DFT results

Formula & Symmetry & System & Theory & Remark & On-site force constant of Cl (softest direction) [eV/Å²] & On-site force constant of Cl (intermediate direction) [eV/Å²] & On-site force constant of Cl (stiffest direction) [eV/Å²] \\
\hline
C & Fd-3m & interstitial Cl, charge +1 & DFT-HSE06 & from a small supercell, whose images affect the defect strongly & 18.2 & 56.4 & 124 \\